initially bare GaAs(110), after adsorbing 4.4 H per nm², removal of one surface atom as GaH(g), 1.35 nm² cell | r2SCAN+rVV10 (remark: not checked against measurements; an upper bound) | energy of removal at the most favourable site found, using surface ligands where any are needed 4.44 eV
4H-SiC(11-20), originally bare, with an adsorbed HF density of 11.2 nm⁻², removal of one surface atom as SiF4(g), surface unit cell of 1.07 nm² | RPBE//r2SCAN+rVV10 (remark: not checked against measurements; a rebuilt layer, which a real surface needn't reach; an upper bound) | energy of removal at the most favourable site found, using surface ligands where any are needed 2.16 eV
hydroxylated α-Al2O3(1-102), with 4.1 terminal OH and 4.1 bridging OH per nm², after adsorbing 6.6 HCl per nm², removal of one surface atom as H2O(g), surface unit cell of 1.22 nm² | r2SCAN+rVV10 (remark: not checked against measurements; a rebuilt layer, which a real surface needn't reach; an upper bound; the starting surface has a lower form) | energy of removal at the most favourable site found, using surface ligands where any are needed 0.69 eV
clean Si0.5Ge0.5(100)-p(2×2) with asymmetric dimers after uptake of 6.5 Cl/nm², removal of one surface atom as SiCl(g), surface unit cell of 1.23 nm² | HSE06//r2SCAN+rVV10 (remark: not checked against measurements; an upper bound; one random arrangement of the alloy) | energy of removal at the most favourable site found, using surface ligands where any are needed 5.25 eV
originally adsorbate-free amorphous InGaZnO4 following an uptake of 12.0 HCl per nm², removal of one surface atom as ZnCl2(g), surface unit cell of 1.16 nm² | HSE06//r2SCAN+rVV10 (remark: not checked against measurements; a rebuilt layer, which a real surface needn't reach; an upper bound; one patch of a glass that a learned potential made) | energy of removal at the most favourable site found, using surface ligands where any are needed 1.60 eV
Ge(111) with 1 ML on-top Cl (one per top Ge) and 14.4 O/nm² adsorbed, removal of one surface atom as GeCl2(g), surface unit cell of 1.25 nm² | RPBE//r2SCAN+rVV10 (remark: not checked against measurements; a rebuilt layer, which a real surface needn't reach; an upper bound) | energy of removal at the most favourable site found, using surface ligands where any are needed 0.43 eV
initially bare InP(110), after adsorbing 24.5 O per nm², removal of one surface atom as InO(g), 1.47 nm² cell | HSE06//r2SCAN+rVV10 (remark: not checked against measurements; a rebuilt layer, which a real surface needn't reach; an upper bound) | energy of removal at the most favourable site found, using surface ligands where any are needed 4.99 eV
α-quartz SiO2(10-10) with 7.6 vicinal silanols per nm², after replacing 7.6 OH per nm² by Cl, removal of one surface atom as SiCl4(g), surface unit cell of 1.31 nm² | RPBE//r2SCAN+rVV10 (remark: not checked against measurements; an upper bound) | energy of removal at the most favourable site found, using surface ligands where any are needed 1.46 eV
amorphous Si2N2O with 1.7 NH2/nm², 3.4 OH/nm² and 3.4 NH/nm², after uptake of 0.8 HF/nm², removal of one surface atom as NH3(g), surface unit cell of 1.18 nm² | rev-vdW-DF2//r2SCAN+rVV10 (remark: not checked against measurements; a rebuilt layer, which a real surface needn't reach; an upper bound; one patch of a glass that a learned potential made; the starting surface has a lower form) | energy of removal at the most favourable site found, using surface ligands where any are needed 4.21 eV
Ru(10-10) slab, initially bare, with H surface coverage of 26.2 atoms per square nanometre, removal of one surface atom as RuH2(g), surface unit cell of 0.92 nm² | r2SCAN+rVV10 (remark: not checked against measurements; an upper bound; its electronic state is in doubt; r2SCAN+rVV10's magnetism here may be an artefact) | energy of removal at the most favourable site found, using surface ligands where any are needed 6.51 eV
fluorinated anatase TiO2(101), with 5.2 terminal F and 5.2 bridging F per nm², after adsorbing 3.4 HF per nm², removal of one surface atom as H2O(g), surface unit cell of 1.16 nm² | RPBE//r2SCAN+rVV10 (remark: not checked against measurements; a rebuilt layer, which a real surface needn't reach; an upper bound) | energy of removal at the most favourable site found, using surface ligands where any are needed 0.45 eV
initially bare m-WO3(001) after adsorption of 1.8 HF/nm², removal of one surface atom as H2O(g), surface unit cell of 1.08 nm² | r2SCAN+rVV10 (remark: not checked against measurements; an upper bound) | energy of removal at the most favourable site found, using surface ligands where any are needed 1.40 eV